Calculated properties

Compound, Symmetry, System, Method, Result, experiment
LaPt, "Cmcm, orthorhombic", -, r²SCAN, formation energy -1.3 eV/atom, "formation enthalpy = -199 kJ/mol (298 K, high temperature calorimetry)"
L21 ScCo2Si, -, -, r²SCAN, density 6.34 g/cm³; energy above competing phases 61 meV/atom; cohesive energy 5.07 eV/atom; states at Fermi level 0.22 per eV per atom, -
Ba5V3O12F, P63/m, -, r²SCAN, hole self-trapping energy 0.60 eV; depth of the self-trapped hole's level 1.46 eV, -
K2Mg2Te3, "Cmme, orthorhombic", Li_Mg, "the study of a defect (r2SCAN, along one configuration coordinate)", room-temperature width of the acceptor's emission band 0.37 eV; defect's Huang-Rhys factor 19.5, -
Cu6Au3Ge, "P21/m, monoclinic", -, r²SCAN, magnetic moment 0.0 μB/atom, -
(H3O)HgF3, "R3c, rhombohedral", -, G0W0 from r2SCAN, computed band gap by G0W0 5.03 eV, -
CuTaSe2, "P63mc, hexagonal", -, HSE, computed least direct gap 1.55 eV, -
Pd3Pt3Sn2Si, "P-62m, hexagonal", -, r²SCAN, formation energy -0.6 eV/atom, -
HgW18S35, P3m1, -, vdW-DF3-opt2, density 7.94 g/cm³; energy above competing phases 47 meV/atom, -
Y4Ga2O9, "P21/c, monoclinic", (001) facet, r²SCAN, surface energy 1.3 J/m2, -
In7Ga8Al16IrO48, "P1, triclinic", -, HSE, formation energy -2.3 eV/atom, -
ZrCl4, P21212, -, r2SCAN+rVV10, shear modulus 10 GPa; Young's modulus 24 GPa, -
SrCuZnGaS4, "I-4, tetragonal", -, r²SCAN, volume 21 Å³/atom, -
Y2CdGa3Ge, "Cmmm, orthorhombic", -, r²SCAN, magnetic moment 0.0 μB/atom, -
MgZrF6, R-3, -, HSE, computed least direct gap 9.26 eV, -
Sr2Cu3TaO6, "P63/mcm, hexagonal", -, r²SCAN, magnetic moment 0.0 μB/atom, -